DFT results

We ran r²SCAN on an O atom (bonded to 1 In, 1 Ga and 1 Zn; 3.79 Å from the defect) at interstitial H (charge +1; as a hydroxyl; nearest metals In at 2.5 Å, Zn at 2.5 Å, Zn at 2.7 Å, Zn at 2.7 Å and In at 2.7 Å) in InGaZnO4 (amorphous, quench rate = 270 K/ps) (remark: not checked against measurements; a learned potential made the glass; without the cell's charged background, about 0.2 eV higher per unit of positive charge; with the core hole its sign may differ) and found that its initial-state O 1s core-level binding energy shift relative to the O average in the defect-free film is 0.14 eV and its initial-state O 1s core-level binding energy shift relative to the same atom in the defect-free structure is 0.19 eV.